hybrid DFT (HSE06) predicts that Ni2PtPdSi4 (space group Pm, No. 6) has a V/N of 13 A^3/atom.
SevenNet-0 (machine-learned potential) predicts that Cd2KF5 (space group Immm, No. 71) has a V/N of 16 A^3/atom.